Calculated properties

| formula | space group | system | functional | result |
|---|---|---|---|---|
| Ba<sub>2</sub>Ge<sub>6</sub>PdPt | Amm2 | - | DFT-PBEsol | cell volume per atom 21.1 A^3/atom |
| LiS<sub>8</sub> | P-1 | at p = 1.5 GPa | rVV10 | longest S bond length in the first coordination shell 1.931 Å; relative volume variation -5.379 % |